Calculated properties

Calculations on a neutral Al atom on Si's site in Br-covered Si(001)-2×1 (in-plane supercell area 2.36 nm²) with HSE06-D3(BJ)//r2SCAN+rVV10 (remark: r2SCAN+rVV10 missed its lab check; its electronic state is in doubt) yield an E(top layer) − E(layer 9) of -0.74 eV, an E_seg, 9th → 2nd layer (negative if favorable) of -0.04 eV, a segregation energy from the ninth to the third atomic layer (between the dimer rows), negative if favourable of -0.19 eV, a ΔE_seg (L9 → L3, sub-dimer-row site), <0 favourable of 0.14 eV, an E_seg(9→4), inter-row site, negative = favourable of -0.14 eV and an E(layer 4, under a dimer row) − E(layer 9) of 0.10 eV.
With ωB97M-V//r2SCAN+rVV10, we obtain for a neutral Si atom on C's site in H-covered diamond(001)-2×1 (in-plane supercell area 1.01 nm²) (remark: r2SCAN+rVV10 missed its lab check) an E(top layer) − E(layer 9) of -3.14 eV, an E_seg, 9th → 2nd layer (negative if favorable) of -2.06 eV, a segregation energy from the ninth to the third atomic layer (between the dimer rows), negative if favourable of -1.89 eV, a ΔE_seg (L9 → L3, sub-dimer-row site), <0 favourable of 0.24 eV, an E_seg(9→4), inter-row site, negative = favourable of -1.09 eV and an E(layer 4, under a dimer row) − E(layer 9) of 0.80 eV.
Calculations on a neutral As atom on C's site in H-covered diamond(001)-2×1 (in-plane supercell area 1.01 nm²) with r2SCAN+rVV10 (remark: this method missed its lab check; a carrier lies partly on the slab's underside; includes a rearrangement of the surface; its electronic state is in doubt; may include the trapping of the dopant's carrier) yield an E(top layer) − E(layer 9) of -5.70 eV, an E_seg, 9th → 2nd layer (negative if favorable) of -4.41 eV and a surface segregation energy from atomic layer 9 to atomic layer 1 (top layer = 1), with the site's H displaced to the gas as ½ H2, negative if favourable of -7.83 eV.
With ωB97M-V//r2SCAN+rVV10, we obtain for a neutral Ge atom on C's site in H-covered diamond(001)-2×1 (1.01 nm² cell) (remark: r2SCAN+rVV10 missed its lab check) an E(top layer) − E(layer 9) of -4.64 eV, an E_seg, 9th → 2nd layer (negative if favorable) of -2.91 eV, a segregation energy from the ninth to the third atomic layer (between the dimer rows), negative if favourable of -2.34 eV, a ΔE_seg (L9 → L3, sub-dimer-row site), <0 favourable of 0.24 eV, an E_seg(9→4), inter-row site, negative = favourable of -1.38 eV and an E(layer 4, under a dimer row) − E(layer 9) of 0.96 eV.
With HSE06-D3(BJ)//r2SCAN+rVV10, we obtain for a neutral N atom on Si's site in clean Si(001)-2×1, strained by +3.0% in its plane (2.51 nm² cell) (remark: r2SCAN+rVV10 missed its lab check; a bare dimer is flat rather than buckled in some state; a structure isn't fully relaxed; includes a rearrangement of the surface; its electronic state is in doubt; on this stretched face a flat dimer may be lower) an E(top layer) − E(layer 9) of -2.31 eV, an E_seg(9→4), inter-row site, negative = favourable of 0.19 eV and an E(layer 4, under a dimer row) − E(layer 9) of -1.61 eV.
Calculations on a neutral Te atom on Si's site in clean Si(001)-2×1, strained by −1.5% in its plane (2.29 nm² cell) with rev-vdW-DF2//r2SCAN+rVV10 (remark: r2SCAN+rVV10 missed its lab check; includes a rearrangement of the surface; may include the trapping of the dopant's carrier) yield an E(top layer) − E(layer 9) of -3.31 eV, a ΔE_seg (L9 → L3, sub-dimer-row site), <0 favourable of -0.73 eV and an E(layer 4, under a dimer row) − E(layer 9) of -1.11 eV.
Calculations on a neutral Al atom on Ge's site in clean Ge(001)-2x1 with its in-plane lattice constant changed by −3.0% (in-plane supercell area 1.20 nm²) with HSE06-D3(BJ)//r2SCAN+rVV10 (remark: r2SCAN+rVV10 missed its lab check) yield an E(top layer) − E(layer 9) of -0.37 eV, an E_seg, 9th → 2nd layer (negative if favorable) of -0.06 eV, a segregation energy from the ninth to the third atomic layer (between the dimer rows), negative if favourable of -0.21 eV, a ΔE_seg (L9 → L3, sub-dimer-row site), <0 favourable of -0.10 eV, an E_seg(9→4), inter-row site, negative = favourable of -0.10 eV and an E(layer 4, under a dimer row) − E(layer 9) of 0.03 eV.
With RPBE//r2SCAN+rVV10, we obtain for a neutral In atom on Si's site in hydrogen-terminated Si(001)-2×1 surface (A_cell = 2.36 nm²) (remark: r2SCAN+rVV10 missed its lab check) a segregation energy from the ninth atomic layer to the top atomic layer (negative if favourable) of -0.43 eV, an energy to move the atom from the ninth to the second atomic layer, negative if favourable of -0.27 eV, a segregation energy from the ninth atomic layer to the third atomic layer (between the dimer rows), negative if favorable of -0.45 eV, a segregation energy L9 → L3 (under a dimer row), negative if segregation is favoured of 0.12 eV, an E_seg (9th → 4th atomic layer, between the dimer rows), negative when favorable of -0.29 eV and a ΔE_seg, 9th-to-4th-layer under-row site, negative = favorable of 0.25 eV.
With rev-vdW-DF2//r2SCAN+rVV10, we obtain for a neutral Bi atom on Si's site in Br-covered Si(001)-2×1 (in-plane supercell area 2.36 nm²) (remark: r2SCAN+rVV10 missed its lab check) an E(top layer) − E(layer 9) of -0.60 eV, an E_seg, 9th → 2nd layer (negative if favorable) of -0.25 eV, a segregation energy from the ninth to the third atomic layer (between the dimer rows), negative if favourable of -0.14 eV, a ΔE_seg (L9 → L3, sub-dimer-row site), <0 favourable of 0.02 eV, an E_seg(9→4), inter-row site, negative = favourable of -0.18 eV and an E(layer 4, under a dimer row) − E(layer 9) of 0.11 eV.
Calculations on a neutral Pb atom on Ge's site in H-covered Ge(001)-2×1 (in-plane supercell area 1.28 nm²) with RPBE//r2SCAN+rVV10 (remark: r2SCAN+rVV10 missed its lab check) yield an E(top layer) − E(layer 9) of -0.08 eV, an E_seg, 9th → 2nd layer (negative if favorable) of -0.16 eV, a segregation energy from the ninth to the third atomic layer (between the dimer rows), negative if favourable of -0.24 eV, a ΔE_seg (L9 → L3, sub-dimer-row site), <0 favourable of 0.08 eV, an E_seg(9→4), inter-row site, negative = favourable of -0.16 eV and an E(layer 4, under a dimer row) − E(layer 9) of 0.15 eV.